Computed values

Within BEEF-vdW, orthorhombic CaMgTi2O6 (No. 31) (remark: doubtful: the cell and its end members may not have kept one structure) is found to have a ΔH_mix relative to CaTiO3 (Pnma) and MgTiO3 (Pnma) of 19.98 meV per atom.